Simulation summary

CoLaN3(010) (C2/m, No. 12) (8.0 Å film) was studied in HISS, where its CBM depth below vacuum equals 2.0 eV.
The (010) surface of Cd4ZnSe2Te3 (Imm2) (4.4 Å film) was studied in DFT-r2SCAN, where its CBM depth below vacuum equals 3.5 eV.
Within HSE06+D3(BJ), a sheet of Y2OBr2 (C2/m) (1 layer) (remark: doubtful: this k-mesh is coarse for a metal) is found to have a CBM depth below vacuum of 4.0 eV.
ZnCaSbH(11-20) (R-3m, No. 166) (8.6 Å film) was studied in DFT-PBEsol, where its CBM depth below vacuum equals 3.2 eV.
Mg3SSe2(010) (Cc, No. 9) (6.2 Å film) was studied in DFT (LDA), where its CBM depth below vacuum equals 3.6 eV.
Sn5PbSe6(010) (C2/m, No. 12) (12.7 Å film) was studied in HSEsol+SOC, where its CBM depth below vacuum equals 4.0 eV.
SnPb4Se2Te3(010) (C2/m, No. 12) (8.9 Å film) was studied in DFT-r2SCAN, where its CBM depth below vacuum equals 3.7 eV.
ordered In0.25Al0.75As(11-20) (P3m1, No. 156) (10.2 Å film) was studied in DFT-HSE06, where its CBM depth below vacuum equals 3.6 eV.
Within r²SCAN+D3(BJ), neutral V(Se) (site 1 of 2) in a sheet of HBiSe2O6 (30-atom cell) (remark: doubtful) is found to have a CBM depth below vacuum of 4.3 eV.
A (110)-oriented surface of bismuth pyrotitanate (Bi2Ti2O7) (C2/m, No. 12) (5.6 Å film) was studied in DFT-r2SCAN, where its CBM depth below vacuum equals 4.2 eV.
ordered Cd0.5Zn0.5Se0.75Te0.25(11-20) (R3m, No. 160) (6.3 Å film) was studied in HISS+SOC, where its CBM depth below vacuum equals 3.6 eV.
Within DFT-r2SCAN, MnMgF4(110) (C2/c, No. 15) (9.2 Å film) is found to have a CBM depth below vacuum of 2.3 eV.